Relaxed structures from a DFT study of Ge on In's site at the In core of the perfect 60° dislocation in InP (F-43m)

They can include metastable forms and reference structures, such as a clean host or a free molecule. Learned potentials proposed many of the starting structures, and made any amorphous part.

The defect in the dipole's cell (GeIn287P288, net moment 1 μB), relaxed in r2SCAN:
576
Lattice="19.6787 -20.5315 -0.9592 23.5939 20.5315 0.4259 0 0 16.707" pbc="T T T"
P 23.931 -3.851 -0.062
In 19.05 -2.979 -0.067
In 26.341 -2.988 -0.056
P 16.709 -3.89 0.04
P 21.711 -7.259 0.124
P 29.094 -7.183 0.136
In 24.117 -6.409 0.091
P 31.587 -3.552 0.082
P 21.509 -17.532 0.212
In 23.97 -16.659 0.204
P 24.137 -14.091 0.224
In 26.584 -13.256 0.229
P 26.644 -10.669 0.191
In 21.778 -9.818 0.2
In 29.079 -9.797 0.216
In 16.902 -6.429 0.208
In 31.52 -6.208 0.189
P 11.421 -0.635 0.237
In 16.81 -16.682 0.268
P 16.951 -14.129 0.338
In 19.348 -13.241 0.263
P 19.378 -10.686 0.262
In 14.608 -9.87 0.399
P 14.544 -7.338 0.409
In 34.227 -2.886 0.382
P 12.221 -10.747 0.537
In 12.064 -3.087 0.453
In 9.828 -6.618 0.643
P 42.15 -0.468 0.583
In 37.542 0.404 0.591
P 35.109 -0.44 0.657
P 7.414 -7.338 0.77
P 9.804 -4.131 0.802
P 38.01 2.939 0.773
In 5.358 -2.936 0.932
In 35.861 7.269 0.891
Ge 33.407 4.092 0.995
P 33.441 6.423 1.009
P 6.041 -0.451 1.142
In 1.326 0.465 1.106
P 31.199 3.379 1.122
In 31.013 10.679 1.112
In 8.573 0.383 1.163
In 31.492 0.823 1.238
P 9.211 2.898 1.194
In 28.641 7.372 1.205
P 28.611 9.892 1.223
In 11.795 3.607 1.278
P 11.773 6.255 1.255
P 26.305 6.421 1.314
In 14.188 7.21 1.321
P 14.207 9.828 1.256
P 21.485 9.812 1.344
In 16.644 10.675 1.324
In 23.882 10.692 1.312
P 23.95 13.249 1.346
P 16.724 13.259 1.323
In 26.343 14.155 1.301
P 16.859 2.954 1.445
In 26.462 3.875 1.363
P 19.115 6.389 1.384
In 21.519 7.25 1.374
In 19.171 14.091 1.364
P 19.403 16.654 1.428
P 26.544 16.703 1.394
In 21.861 17.545 1.436
P 14.923 -0.559 1.467
P 24.119 2.961 1.48
In 19.267 3.823 1.477
In 17.263 0.402 1.632
P 22.158 -0.463 1.727
P 29.329 -0.363 1.705
In 24.523 0.425 1.723
P 20.282 -3.851 2.042
In 22.664 -2.989 2.001
P 27.69 -3.782 2.064
In 15.502 -3.008 2.109
In 30.124 -2.831 2.091
P 25.38 -7.237 2.19
In 20.488 -6.401 2.206
In 27.802 -6.362 2.205
In 20.348 -16.66 2.307
P 20.522 -14.102 2.347
In 22.941 -13.231 2.313
P 22.993 -10.665 2.29
P 30.277 -10.721 2.316
In 25.416 -9.812 2.272
P 18.108 -7.278 2.296
P 32.729 -7.156 2.299
P 17.926 -17.572 2.352
In 15.808 -13.237 2.436
In 18.187 -9.824 2.353
In 35.2 -6.38 2.448
P 15.803 -10.701 2.475
In 13.363 -6.485 2.51
P 13.223 -3.966 2.519
P 35.389 -3.802 2.496
In 11.051 -9.915 2.645
In 37.907 -2.997 2.56
In 33.864 0.655 2.646
P 11.016 -7.41 2.712
P 38.588 -0.495 2.699
In 41.031 0.426 2.681
In 36.9 3.922 2.829
In 6.287 -6.446 2.877
In 8.776 -3.177 2.919
P 34.458 3.193 2.868
P 6.375 -3.912 3.002
P 37.011 6.442 2.968
In 32.244 7.336 3.123
P 2.45 -0.429 3.192
In 4.92 0.46 3.226
P 32.229 9.851 3.166
P 9.526 -0.735 3.283
P 5.474 2.992 3.252
In 7.987 3.796 3.278
In 29.944 4.073 3.253
P 8.103 6.382 3.282
P 29.846 6.579 3.283
In 10.569 7.189 3.331
In 27.438 10.736 3.324
In 13.004 10.751 3.328
In 13.559 0.256 3.431
P 13.138 2.84 3.39
P 15.451 6.37 3.425
In 25.111 7.28 3.407
P 17.861 9.812 3.419
P 25.066 9.83 3.396
In 20.282 10.665 3.433
P 27.48 13.271 3.379
In 22.78 14.111 3.443
P 27.673 3.027 3.456
In 15.555 3.782 3.502
P 22.734 6.396 3.468
In 17.874 7.234 3.463
P 20.363 13.231 3.45
P 23.01 16.668 3.517
In 25.431 17.59 3.495
P 20.522 2.968 3.584
In 22.903 3.841 3.554
P 18.542 -0.457 3.764
P 25.783 -0.45 3.837
In 20.914 0.424 3.78
In 28.114 0.518 3.752
P 23.94 -3.84 4.113
In 19.054 -2.974 4.11
In 26.351 -2.972 4.115
P 16.713 -3.881 4.217
P 31.571 -3.548 4.248
P 21.715 -7.254 4.299
P 29.092 -7.182 4.31
In 24.121 -6.401 4.265
P 21.507 -17.533 4.39
In 16.759 -16.685 4.43
In 23.968 -16.659 4.382
P 24.136 -14.092 4.401
In 26.583 -13.256 4.405
In 19.34 -13.243 4.439
P 19.376 -10.687 4.437
P 26.644 -10.668 4.367
In 21.777 -9.815 4.375
In 29.079 -9.797 4.39
In 16.91 -6.418 4.385
In 31.517 -6.206 4.359
P 11.422 -0.636 4.414
P 16.941 -14.132 4.514
In 14.627 -9.846 4.578
P 14.554 -7.319 4.586
In 12.065 -3.088 4.63
In 34.187 -2.841 4.556
P 12.248 -10.712 4.716
In 37.412 0.436 4.746
In 9.829 -6.62 4.82
P 42.149 -0.471 4.762
P 34.908 -0.324 4.756
P 7.418 -7.349 4.94
P 37.933 2.96 4.918
P 9.806 -4.133 4.977
In 5.359 -2.937 5.11
In 33.434 4.071 5.099
In 35.864 7.307 5.074
P 33.448 6.572 5.189
P 6.042 -0.452 5.319
In 8.574 0.383 5.34
In 1.324 0.465 5.283
P 31.091 3.198 5.31
In 31.025 10.664 5.28
P 9.211 2.898 5.372
P 11.773 6.256 5.432
In 28.648 7.372 5.388
P 14.207 9.83 5.431
P 28.618 9.89 5.399
In 11.795 3.608 5.455
In 26.466 3.88 5.546
P 26.309 6.425 5.494
In 14.188 7.212 5.497
P 21.486 9.812 5.522
In 16.643 10.677 5.5
In 23.884 10.691 5.492
P 23.951 13.248 5.525
P 16.725 13.262 5.498
In 19.173 14.093 5.541
In 26.344 14.153 5.482
P 14.924 -0.556 5.644
P 16.86 2.956 5.622
P 19.116 6.39 5.562
In 21.52 7.25 5.554
P 19.402 16.655 5.605
P 26.545 16.701 5.573
In 21.86 17.543 5.612
P 24.122 2.963 5.653
In 19.268 3.824 5.654
In 17.265 0.404 5.81
P 22.168 -0.46 5.9
P 29.312 -0.422 5.891
In 24.534 0.427 5.887
P 20.286 -3.848 6.218
P 27.681 -3.8 6.241
In 22.668 -2.986 6.177
In 31.41 0.849 6.198
In 15.504 -3.004 6.287
In 30.123 -2.892 6.284
In 25.412 -9.818 6.448
P 25.375 -7.243 6.366
In 20.492 -6.399 6.382
In 27.797 -6.377 6.382
P 17.896 -17.567 6.513
In 20.326 -16.662 6.475
P 20.516 -14.104 6.521
In 22.935 -13.234 6.488
P 22.989 -10.668 6.465
P 30.278 -10.72 6.492
In 18.192 -9.821 6.531
P 18.113 -7.275 6.472
P 32.729 -7.151 6.471
In 15.806 -13.234 6.615
In 35.197 -6.363 6.613
P 35.383 -3.776 6.65
P 15.81 -10.697 6.653
In 13.365 -6.48 6.689
P 13.224 -3.96 6.698
In 37.905 -2.982 6.731
In 11.052 -9.909 6.822
P 38.535 -0.469 6.832
In 40.996 0.431 6.836
P 11.018 -7.403 6.891
In 6.292 -6.453 7.049
In 34.037 0.679 6.975
In 8.778 -3.178 7.095
In 36.933 3.919 7.052
P 37.013 6.445 7.145
P 6.378 -3.918 7.176
P 34.542 3.165 7.173
In 32.257 7.369 7.3
P 2.451 -0.428 7.367
In 4.921 0.459 7.403
P 5.471 2.991 7.43
In 29.92 4.059 7.409
P 32.223 9.881 7.361
P 9.526 -0.736 7.459
In 7.985 3.796 7.455
P 8.103 6.382 7.458
P 29.865 6.566 7.454
In 10.568 7.189 7.507
In 27.446 10.727 7.505
In 13.004 10.754 7.503
In 13.559 0.258 7.607
P 13.14 2.841 7.566
P 27.651 3.012 7.648
P 15.451 6.371 7.602
P 22.737 6.394 7.646
In 17.874 7.236 7.64
In 25.114 7.278 7.589
P 17.861 9.814 7.595
P 25.07 9.828 7.574
In 20.282 10.666 7.611
P 20.364 13.232 7.628
P 27.484 13.264 7.557
In 22.78 14.112 7.621
In 15.557 3.783 7.679
In 22.908 3.838 7.732
P 23.01 16.668 7.694
In 25.431 17.591 7.671
P 20.526 2.968 7.761
P 18.547 -0.456 7.94
In 28.08 0.497 7.946
P 25.762 -0.471 8.014
In 20.921 0.424 7.954
P 23.937 -3.847 8.291
In 19.056 -2.973 8.286
In 26.349 -2.99 8.296
In 24.119 -6.407 8.443
P 16.714 -3.88 8.393
P 31.577 -3.565 8.438
P 26.641 -10.671 8.544
P 21.714 -7.256 8.477
P 29.09 -7.188 8.488
In 31.518 -6.221 8.54
P 21.489 -17.529 8.562
In 16.788 -16.682 8.626
In 23.956 -16.66 8.556
P 24.132 -14.093 8.576
In 26.58 -13.259 8.581
In 19.342 -13.241 8.617
P 19.379 -10.685 8.615
In 21.779 -9.816 8.553
In 29.077 -9.802 8.568
In 16.911 -6.417 8.561
P 11.422 -0.633 8.591
P 16.947 -14.128 8.693
In 34.203 -2.885 8.748
In 14.626 -9.847 8.753
P 14.555 -7.319 8.763
In 12.065 -3.085 8.808
P 12.247 -10.714 8.892
P 42.132 -0.46 8.918
In 9.829 -6.618 8.998
P 35.01 -0.407 9.019
In 37.476 0.434 8.951
P 7.415 -7.338 9.124
P 37.98 2.958 9.132
P 9.805 -4.13 9.156
In 35.858 7.303 9.248
In 5.363 -2.943 9.286
In 33.442 4.055 9.319
P 33.445 6.562 9.367
P 6.045 -0.457 9.494
In 8.576 0.382 9.517
In 1.312 0.467 9.451
P 9.212 2.897 9.547
P 31.088 3.18 9.478
In 31.018 10.678 9.469
In 11.796 3.608 9.631
P 11.773 6.256 9.608
In 28.663 7.343 9.564
P 14.207 9.831 9.606
P 28.622 9.869 9.579
In 26.46 3.872 9.739
P 19.116 6.389 9.737
P 26.314 6.417 9.673
In 14.188 7.213 9.673
In 21.52 7.248 9.73
P 21.487 9.811 9.698
In 16.641 10.684 9.673
In 23.885 10.689 9.668
P 23.954 13.247 9.7
P 16.72 13.273 9.666
In 19.169 14.1 9.714
In 26.346 14.156 9.654
P 26.546 16.702 9.747
P 14.923 -0.557 9.82
P 16.863 2.956 9.799
P 24.117 2.957 9.836
In 19.272 3.823 9.832
P 19.398 16.665 9.775
In 21.858 17.55 9.786
In 17.263 0.404 9.984
P 22.167 -0.463 10.078
P 29.323 -0.426 10.07
In 24.534 0.423 10.073
P 20.284 -3.85 10.395
P 27.68 -3.806 10.422
In 22.667 -2.989 10.355
In 31.438 0.828 10.37
P 25.374 -7.246 10.544
In 15.504 -3.005 10.463
In 30.122 -2.898 10.468
P 22.989 -10.669 10.643
In 25.412 -9.82 10.626
P 18.111 -7.276 10.649
In 20.49 -6.4 10.559
In 27.797 -6.382 10.561
P 17.904 -17.565 10.716
In 20.332 -16.66 10.663
P 20.518 -14.103 10.7
In 22.937 -13.234 10.666
P 30.276 -10.724 10.669
In 18.192 -9.822 10.708
P 32.729 -7.16 10.653
In 15.806 -13.235 10.791
P 15.809 -10.698 10.828
In 35.2 -6.381 10.799
P 35.39 -3.799 10.847
In 13.364 -6.481 10.865
P 13.224 -3.962 10.874
In 37.91 -2.99 10.913
In 11.05 -9.911 10.995
P 38.582 -0.484 11.028
In 41.028 0.432 11.021
P 11.018 -7.405 11.068
In 6.291 -6.454 11.236
In 34.057 0.675 11.161
In 36.927 3.918 11.24
In 8.776 -3.178 11.273
P 37.013 6.444 11.32
P 6.377 -3.918 11.358
P 34.537 3.163 11.416
P 2.449 -0.427 11.533
In 32.254 7.365 11.469
P 32.222 9.876 11.542
P 9.526 -0.736 11.638
In 4.919 0.459 11.573
P 5.471 2.991 11.598
In 7.984 3.795 11.628
In 29.94 4.013 11.609
P 8.102 6.38 11.633
P 29.873 6.53 11.637
P 13.139 2.84 11.742
In 10.568 7.186 11.683
In 13.003 10.746 11.681
In 27.442 10.736 11.669
P 27.481 13.27 11.73
In 13.558 0.256 11.784
P 27.656 2.999 11.834
P 15.45 6.371 11.778
P 22.735 6.393 11.822
In 17.873 7.236 11.814
In 25.114 7.274 11.764
P 17.859 9.814 11.766
P 25.07 9.826 11.75
In 20.28 10.667 11.784
P 20.362 13.233 11.798
In 22.779 14.113 11.793
In 25.432 17.591 11.845
P 20.528 2.968 11.941
In 15.556 3.782 11.854
In 22.913 3.838 11.917
P 23.011 16.67 11.864
P 18.54 -0.459 12.114
In 20.912 0.423 12.127
In 28.101 0.485 12.139
P 25.771 -0.471 12.194
P 23.934 -3.848 12.469
In 19.054 -2.975 12.463
In 26.346 -2.991 12.477
In 24.118 -6.409 12.621
P 16.712 -3.883 12.57
P 31.578 -3.571 12.617
P 21.511 -17.532 12.737
In 23.971 -16.66 12.731
P 26.642 -10.672 12.721
In 21.777 -9.818 12.731
In 29.078 -9.803 12.745
P 21.712 -7.258 12.654
P 29.09 -7.19 12.667
In 16.909 -6.42 12.737
In 31.518 -6.224 12.719
In 16.765 -16.683 12.82
P 24.136 -14.092 12.753
In 26.583 -13.258 12.758
In 19.343 -13.243 12.794
P 19.376 -10.687 12.793
P 11.422 -0.635 12.769
P 16.945 -14.131 12.869
In 14.625 -9.85 12.927
P 14.553 -7.322 12.939
In 34.201 -2.885 12.933
In 12.064 -3.088 12.985
P 12.245 -10.717 13.066
P 42.16 -0.471 13.097
In 37.505 0.431 13.13
In 9.828 -6.62 13.174
P 35.041 -0.405 13.199
P 7.418 -7.352 13.307
P 9.805 -4.133 13.333
P 37.942 2.965 13.342
In 35.856 7.301 13.418
In 5.358 -2.936 13.462
In 33.4 4.053 13.539
P 33.442 6.558 13.543
In 1.332 0.465 13.628
P 6.039 -0.45 13.67
In 8.571 0.383 13.693
P 9.209 2.898 13.723
P 31.086 3.111 13.697
In 28.644 7.373 13.707
P 28.616 9.891 13.745
In 31.026 10.661 13.657
In 11.794 3.606 13.808
P 11.772 6.254 13.785
P 26.313 6.411 13.848
P 14.206 9.827 13.786
In 23.881 10.693 13.841
P 16.726 13.255 13.846
In 26.342 14.155 13.831
In 26.489 3.863 13.938
P 19.114 6.39 13.913
In 14.187 7.21 13.85
In 21.518 7.25 13.905
P 21.484 9.813 13.872
In 16.643 10.671 13.851
P 23.949 13.25 13.875
In 19.173 14.09 13.89
P 26.543 16.703 13.924
P 14.922 -0.559 13.998
P 16.859 2.954 13.975
P 24.134 2.963 14.02
In 19.267 3.823 14.006
P 19.408 16.652 13.951
In 21.865 17.544 13.962
P 22.153 -0.466 14.248
In 17.263 0.402 14.162
In 24.515 0.424 14.236
P 29.326 -0.433 14.259
In 22.664 -2.99 14.531
P 20.282 -3.852 14.572
P 27.677 -3.809 14.6
In 15.502 -3.008 14.64
In 30.119 -2.895 14.641
P 25.373 -7.247 14.721
In 20.488 -6.402 14.737
In 27.795 -6.382 14.738
In 20.352 -16.66 14.832
In 22.941 -13.234 14.842
P 22.99 -10.669 14.82
P 30.276 -10.723 14.848
In 25.413 -9.82 14.802
P 18.109 -7.278 14.826
P 32.729 -7.159 14.833
In 31.415 0.803 14.798
P 17.933 -17.572 14.877
P 20.523 -14.102 14.876
In 18.188 -9.824 14.885
In 15.813 -13.235 14.968
P 15.804 -10.7 15.006
In 13.364 -6.485 15.042
In 35.203 -6.394 14.973
P 35.403 -3.818 15.013
P 13.223 -3.965 15.051
In 37.919 -2.998 15.085
In 11.052 -9.913 15.169
P 11.017 -7.409 15.245
P 38.618 -0.5 15.195
In 41.053 0.425 15.194
In 6.287 -6.446 15.406
In 8.775 -3.177 15.449
In 34.107 0.666 15.354
P 6.375 -3.912 15.532
In 36.896 3.931 15.462
P 37.014 6.449 15.492
In 32.246 7.334 15.642
P 2.45 -0.427 15.719
P 34.451 3.229 15.728
In 29.956 4.114 15.734
P 32.234 9.849 15.735
P 9.525 -0.735 15.813
In 4.919 0.461 15.755
P 5.474 2.992 15.78
In 7.987 3.796 15.808
P 8.103 6.381 15.812
P 29.838 6.609 15.796
In 27.439 10.732 15.848
P 13.138 2.839 15.919
In 10.568 7.187 15.861
In 25.112 7.28 15.933
P 17.86 9.811 15.947
P 25.065 9.83 15.924
In 13.003 10.747 15.86
P 27.48 13.268 15.907
In 13.558 0.256 15.961
P 27.713 2.996 16.027
In 15.555 3.781 16.031
P 15.45 6.369 15.955
P 22.735 6.393 15.997
In 17.873 7.234 15.993
In 20.28 10.666 15.962
P 20.362 13.232 15.979
In 22.778 14.113 15.972
P 23.009 16.67 16.046
In 25.43 17.592 16.024
P 20.52 2.965 16.114
In 22.902 3.837 16.087
P 18.542 -0.461 16.294
In 20.915 0.421 16.307
In 28.046 0.445 16.296
P 25.717 -0.478 16.361
